Simulation summary

r2SCAN+rVV10 gives layered hexagonal (held flat) ZnS with Ca on 25% of the cation sites (stress-free, one quasi-random Zn36Ca12S48 cell) a mean Bader charge of Zn of 1.00 e, a mean Bader charge of Ca of 1.50 e and a mean Bader charge of S of -1.12 e.
PBEsol on HSE06 geometries predicts that zirconium replacing aluminum paired with magnesium replacing aluminum (Zr_Al–Mg_Al) in α-Al2O3 (charge +1, spin 1/2, about C1 symmetry, nucleus: Al with 6 O at 1.81 to 2.01 Å, 1.84 Å from the atom with the most spin) (remark: the isotropic part lacks core polarization) has an isotropic ²⁷Al hyperfine coupling a of -18.1 MHz and an axial ²⁷Al hyperfine coupling b (A∥ = a + 2b) of 0.52 MHz.
r2SCAN with HSE06 band edges predicts that Au on Ca's site in CaF2 (space group Fm-3m) (remark: a charge may not be stable; a further charge may be stable; the carriers may be the host's own; this method missed its lab check) has a highest stable charge of 3 e.
r2SCAN gives a Ga atom (bonded to 5 O; 3.81 Å from the defect) at interstitial H (charge -1; as a hydroxyl; nearest metals Ga at 2.4 Å, Ga at 2.6 Å, In at 2.7 Å, Ga at 2.9 Å and In at 2.9 Å) in amorphous In-Ga oxide (In:Ga = 1:2) (remark: not checked against measurements; a learned potential made the glass; metals trap two of the electrons, and in HSE06 such forms are almost never as stable as charge +1; includes a lasting rearrangement of the glass; without the cell's charged background, about 0.2 eV higher per unit of positive charge; with the core hole its sign may differ) an initial-state Ga 1s binding-energy shift (relative to its element's mean in the defect-free film) of -0.14 eV and an initial-state Ga 1s binding-energy shift (relative to the same atom without the defect) of 0.13 eV.
rev-vdW-DF2 gives the band of the O-H stretch of hydrogen-bonded OH bonded to two Zn (one mode per cell) at the reacting site after the step O-HfCl3* + H2O → O-HfCl2(OH)* + HCl (earlier: HfCl4 binds at O-H and loses Cl as HCl) on amorphous InGaZnO4 with 6.9 OH/nm² (lateral cell size 1.2 nm²) (remark: not checked against measurements; one small patch, and a learned potential made the glass; other bonds also changed, which the equation doesn't show; the product may have lower forms) an infrared intensity (per cell, field normal to the surface) of 31 km/mol.
RPBE//rev-vdW-DF2 gives the reaction Ni(CH2CHCH2)(Cp)* → Ni(CH2CHCH)(Cp)* + H* on Si-terminated NiSi2(111) precovered with 15.6 Ni per nm² (simulation cell of 1.15 nm² in the surface plane) an activation barrier from the adsorbed reactant of 1.15 eV and an energy of the transition state relative to the gas-phase reactant of 0.81 eV.
PBE0-D3(BJ) on r2SCAN+rVV10 geometries gives the reaction Zr-O + HBr → Zr-Br + H-O of one molecule with one Zr-O bond in vitreous ZrO2 (for one 1.96 Å Zr–O bond chosen for its low-energy transition state, attacked Zr coordinated by 6 O, leaving O by 2 Zr, Zr–O–Zr angle 146°) (remark: the same calculation in r2SCAN+rVV10 missed its lab check on reaction energies; a learned potential made the glass; other bonds change too; the search is unsure in glasses with a metal) a reaction energy (from the free gas and the empty glass, negative if favourable) of -0.18 eV.
HSE06+D3(BJ) predicts that O_S near the interface of monolayer MoS2 capped with amorphous HfO2 (distance 2.1 Å from interface 1 into the MoS2 monolayer, site bonded to 3 Mo atoms) (remark: one site in one model; shallow levels aren't counted) has a stable charge across the gap of monolayer MoS2 of 0.00 e.